HSE06@PBE gives Rb2KAuO (P4/mmm) a theoretical band gap of 1.50 eV.

HSE06@PBE predicts that AlYO3 (R-3c) has a theoretical band gap of 7.05 eV.